DFT results

Calculations on the Cr³⁺ center in Cs2LiScCl6 under 8 GPa of external pressure with VASP and PySCF (embedded CASSCF) yield a ⁴T_2 absorption band maximum of 1.656 eV, a Stokes shift of the ⁴T_2 emission of 0.274 eV and an emission transition energy of 1.382 eV. With our DFT code and PySCF (periodic CASCI), we obtain for K2SiF6:Mn4+ (P = 7 GPa) a ⁴T_2 absorption band maximum of 2.582 eV, a Stokes shift of the ⁴T_2 emission of 0.404 eV and an emission transition energy of 1.811 eV.